Calculated properties

1. pyridine adsorbed on a free monolayer of MoSe2, coverage 0.66 per nm², intact: r²SCAN+rVV10 shortest nonbonded C···Se distance between adsorbate C and surface Se 3.47 Å